At the r²SCAN+rVV10 level, the cubic gallium arsenide (110)/hexagonal tungsten disulfide (0001) interface shows a work of separation of 0.250 J/m², a shortest distance across of 3.38 Å and an interface dipole of -0.0483 eV. According to r²SCAN+rVV10, the cubic gallium phosphide (100)/tetragonal Sr₄As₂O(001) interface has a work of separation of 1.03 J/m², a shortest distance across of 2.38 Å and an interface dipole of 0.993 eV. At the r²SCAN+rVV10 level, molybdenum(110) in contact with lanthanum oxybromide (001) (matlockite structure) (remark: this method failed a lab check: a work of adhesion's change between two substrates) shows a work of separation of 0.620 J/m², a work of adhesion (at most twice the metal's surface energy) of 0.622 J/m² and a contact angle of 145 degrees. According to dielectric-dependent PBE0, the amorphous Sc₀.₆Al₀.₄O₀.₉₁N₀.₃₉/gallium nitride insulator-semiconductor interface (remark: a learned potential made the glass) has a calculated insulator gap of 4.70 eV. At the HSE06 with r²SCAN's spin-orbit shift level, 1L-WTeSe/1L-PtSSe shows a calculated lower sheet's gap of 2.11 eV and a calculated upper sheet's gap of 1.49 eV. According to r²SCAN+rVV10 with HSE06 band edges, cation-ordered rock-salt lithium orthoniobate (110) on rhombohedral strontium nitride bromide (101̄4) has a valence offset (film less substrate) of -3.09 eV and a conduction offset (film less substrate) of -0.488 eV. According to r²SCAN+rVV10, the cubic Ni₃Ge(100)/Ruddlesden-Popper Ca₃Ti₂O₇(100) interface (remark: this method failed a lab check: work of separation) has a work of separation of 1.56 J/m². According to HSE06 with spin-orbit coupling where it matters, at 300 K, Ga₂Ca₅As₆ in Pbam has a density-of-states mass of the holes in HSE06 of 1.57 mₑ. According to r²SCAN+rVV10, the hexagonal hafnium diboride (101̄1)/monoclinic CuAl(112̄) interface has a work of separation of 3.14 J/m², a shortest distance across of 2.04 Å and a contact potential of -0.135 eV. At the r²SCAN+rVV10 level, the hexagonal cadmium(0001)/tetragonal tin dioxide (100) interface (remark: this method failed a lab check: work of separation) shows a work of separation of 0.794 J/m². At the r²SCAN+rVV10 level, Im-3m Mo(110) on Pnma BaSi2O5(100), fit 2 (remark: this method failed a lab check: work of separation) shows a work of separation of 0.473 J/m². At the r²SCAN+rVV10 level, the rhombohedral zinc hexafluorostannate (011̄2)/orthorhombic Ge₂ON₂(110) interface shows a work of separation of 1.15 J/m², a shortest distance across of 1.88 Å and an interface dipole of 1.62 eV.